First-principles data

Compound  Symmetry  System  Method  Result
monoclinic Sb₄O₂S₂TeSe  Cm, No. 8  -  HSE06+D3(BJ)  mean electron mass 0.21 electron masses
tetragonal CrRh  P4/mmm, No. 123  -  r2SCAN+rVV10  density of states within about 0.2 eV of the Fermi level 0.772 states/eV per atom; mean Fermi velocity 4.680 10⁵ m/s
monoclinic Ba₂MgAl₂As₄  C2/m, No. 12  -  sX-LDA  theoretical smallest direct gap 0.851 eV
beta-hafnium molybdate  -  uniaxial strain ε = +1.5% along [100]  DFT-PBEsol  volume 12.8 Å³ per atom
tetragonal FeCuN  P4/nmm, No. 129  -  TPSS  density of states within about 0.2 eV of the Fermi level 0.874 states/eV per atom; spin polarisation near the Fermi level -34.30 %; largest spin moment on one atom 2.621 μB
monoclinic In₃GaN₂As₂  Cm, No. 8  biaxially strained by +0.5% in the (010) plane  DFT-HSE06  theoretical band gap 0.00 eV
monoclinic V₃Ru₂Ir  C2/m, No. 12  -  DFT-r2SCAN  density 11.18 g/cm³; mean distance to the nearest neighbour 2.557 Å; lattice constant a 7.862 Å; lattice constant b 4.011 Å; lattice constant c 5.210 Å; β of the conventional cell 98.34 °
tetragonal Pd₂CoAu  P4/mmm, No. 123  -  PET-OMat-S (machine-learned potential)  elastic constant C44 68.97 GPa; Poisson's ratio (Hill average) 0.348; longitudinal speed of sound in a polycrystal 4.180 km/s; transverse speed of sound in a polycrystal 2.018 km/s; elastic Debye temperature 274.1 K